| crystal | space group | system | theory | result |
|---|---|---|---|---|
| SnN | Fm-3m, no. 225 | - | DFT (r2SCAN) | density of states within about 0.2 eV of the Fermi level 0.420 states/eV per atom; mean Fermi velocity 8.410 10⁵ m/s |
| Fe3NiB2 | Fmm2 | +1.12% shear strain between [001] and [100] | DFT-LDA | density of states within about 0.2 eV of the Fermi level 0.614 states/eV per atom; spin polarisation near the Fermi level -15.56 %; largest spin moment on one atom 2.179 μB |
| WOS | Cmmm, no. 65 | - | optB86b-vdW | density of states within about 0.2 eV of the Fermi level 0.368 states/eV per atom |
| LiIrF6 | R-3 | - | DFT (PBE) | density of states within about 0.2 eV of the Fermi level 0.794 states/eV per atom; spin polarisation near the Fermi level -100 %; largest spin moment on one atom 0.879 μB |